Computed values

A freestanding 1.16 nm (100) film of Ir (iridium) (space group No. 225) (6 atomic planes, ordered array of 6.7 F adatoms per nm² on the upper surface, at 300 K, current flow in the [011] direction) was studied in PBEsol + non-self-consistent spin-orbit coupling on rescaled r2SCAN geometries (remark: not checked against measurements), where its ballistic conductance per unit width G/W equals 16.0 G₀/nm, its ballistic conductance per unit cross-sectional area equals 1.08 ×10¹⁵ S/m², its area-normalized ballistic conductance relative to bulk equals 0.554, its conductivity relative to bulk at the same constant relaxation time equals 0.352 and its ballistic conductance normalised by that of the bare film for the same transport direction equals 0.737.